Within PBE, tetragonal HfTaC<sub>2</sub> (space group P4/mmm, no. 123) (remark: doubtful) is found to have an E<sub>mix</sub> (ref. TaC and HfC, both Fm-3m) of -21.54 meV/atom.